Simulation summary

Within TPSSh, monoclinic PbSn2Cd3Na3K3S12 [C2] (remark: doubtful: it includes the strain energy of another functional's geometry) is found to have a ΔH_mix relative to KNaCdSnS4 (I-4) and KNaCdPbS4 (I-4) of 0.097 meV per atom.